Computed values

With HSE06, as a correction to r2SCAN+rVV10, we obtain for a (102)-oriented surface of Sn₂Zn₂Cu₃NaSe₈ (P4̄) (against: TiO2) (remark: from the mean of two faces 0.3 eV apart; a learned potential puts a cut that couldn't be used 0.07 J/m² lower) an ionisation energy by HSE06 of 5.60 eV and an electron affinity by HSE06 of 4.52 eV. Calculations on BiCaRb₄I₃ (P4/nmm) with r2SCAN+rVV10 yield a formation energy of -1.41 eV per atom. Calculations on Sn₇TiO₁₆ (C2) with r2SCAN+rVV10 yield a net magnetic moment of 0.00 μB per atom. With r2SCAN, we obtain for a neutral O vacancy in NaCu3Ru4O12 (Im-3) (O-rich) a formation energy of 3.56 eV. With HSE06, we obtain for Zn₃NiMgLi (P3m1) a formation energy of -0.17 eV per atom. With r2SCAN+rVV10, against HSE06's band edges, we obtain for H at an interstitial site in Se₈S (C2) a defect's donor level, below the conduction-band bottom of 1.24 eV, a defect's acceptor level, above the valence-band top of 0.75 eV and a defect's deepest level, from the nearer band edge of 0.75 eV. With r2SCAN, we obtain for SnCa₂Se₃ (P3̄m1) a volume of 26.8 Å³ per atom. Calculations on Ta₂Zn₂NF₁₁ (P4/mmm) with HSE06 yield a calculated band gap with spin-orbit coupling of 5.27 eV, a density of 4.64 g/cm³ and an energy above competing phases of 11 meV/atom.